SiO2 (amorphous, OH coverage 4.1 nm⁻²), reaction O-Si(NCO)3* + H2O → O-Si(NCO)2(OH)* + HNCO (co-reactant's ligand exchange; following O-H* + Si(NCO)4 → O-Si(NCO)3* + HNCO; the grafted Si is bonded to one O of the surface), periodic cell with a 1.45 nm² cross section / rev-vdW-DF2//r2SCAN+rVV10 (remark: r2SCAN+rVV10 missed its lab check on barriers; a higher saddle may lie on the way; one patch of a glass that a learned potential made) / reaction barrier with respect to the adsorbed initial state: 0.76 eV / transition-state energy relative to the separated reactants: 0.25 eV / reverse activation barrier Ea,r with respect to the adsorbed products: 1.18 eV